Mo at the Σ3 (111)[1-10] symmetric tilt grain boundary of bcc W, preferred segregation site, areal solute density 1/0.70 nm⁻² by DFT (r2SCAN) → distance between the molybdenum solute and its closest tungsten neighbor 2.69 Å, Q_Bader(Mo solute) 0.17 e, Voronoi cell volume of the Mo solute 17.4 Å3